r2SCAN run on Ta3TiC4 [I4/mmm], (100) surface, 11.0 Å film finished: mean nearest-neighbour distance = 2.156 Å, slab thickness between the outermost nuclei = 8.984 Å, shortest interatomic contact = 2.073 Å
PBEsol run on Sr3CaFe4O12 [Amm2], neutral Sr vacancy (site 1 of 3), 40-atom cell (remark: doubtful) finished: total magnetic moment per cell = 26.13 μB
PBEsol run on hcp Fe [P6_3/mmc, No. 194], point defect Al_Fe, 1 in 36 (remark: doubtful: the cells may be in different spin or electronic states, so their differences needn't come from the stated change) finished: total magnetic moment per cell = 3.498 μB
HSE06 run on FePt5 [P4/mmm] finished: D(E) averaged from about 0.2 eV below to about 0.2 eV above EF = 0.567 states/eV per atom, degree of spin polarisation around EF = -41.99 %, maximum spin magnetic moment on a single atom = 3.542 μB
PBEsol run on cubic intermetallic MnCoPtZn [F-43m, No. 216], point defect Ga_Co, 1 in 8 (remark: doubtful) finished: total magnetic moment per cell = 34.89 μB
r2SCAN+rVV10 run on trigonal intermetallic CoCu3Al6 [P3m1, No. 156] finished: volume per atom = 14 A^3/atom
r2SCAN+rVV10 run on SrNi2Si [Pmmn] finished: volume per atom = 18 A^3/atom
PBEsol run on monoclinic La6C2N [C2/m, No. 12] (remark: without LO-TO splitting) finished: ω_max(Γ) = 393 cm⁻¹
PBEsol run on (001)-oriented monoclinic intermetallic CoCu2Al8 surface [C2/m, No. 12], 9.9 Å film finished: D(E) averaged from about 0.2 eV below to about 0.2 eV above EF = 0.290 states/eV per atom
BEEF-vdW run on orthorhombic intermetallic Ba2Pd3AgIn4 [C222, No. 21] finished: D(E) averaged from about 0.4 eV below to about 0.4 eV above EF = 0.600 states/eV per atom
r2SCAN+D3(BJ)-ATM run on tetragonal SrRu2GeP [I4mm, No. 107] finished: D(E) averaged from about 0.4 eV below to about 0.4 eV above EF = 0.433 states/eV per atom
PBEsol run on Ti6CoCu5 [C2/m], (001) surface, 6.3 Å film finished: D(E) averaged from about 0.2 eV below to about 0.2 eV above EF = 1.317 states/eV per atom, degree of spin polarisation around EF = 11.67 %, maximum spin magnetic moment on a single atom = 0.510 μB